DFT results

HSE predicts that SiB2O5 [C2] has a calculated Eg of 7.8 eV.
r²SCAN gives Zr4Ru2N [Fd-3m] a volume of 17 Å³ per atom.
r²SCAN predicts that a neutral O vacancy in Rh3Nb4O14 [P42/mnm] has a ΔM_tot per vacancy of 0.00 Bohr magnetons.
r²SCAN gives the (112) surface of NdTaO4 [I41/a] a surface energy per unit area of 1.2 J/m^2.
r2SCAN+rVV10 predicts that the LuGeSe3(0001) surface [P-31c] has an ionization potential of 6.5 eV.
HSE gives MgAc2GeO6 [R-3] a calculated Eg of 5.8 eV.
r²SCAN gives Cu5Rb2Te5 [Cmcm] a crystallographic density Dx of 5.71 g/cm³, a formation energy with respect to competing phases of -6 meV per atom and a density of states at the Fermi level of 0.20 per eV per atom.
r²SCAN predicts that Zn2GeSiAs4 [I-4] has a total magnetic moment per atom of 0.0 μ_B/atom.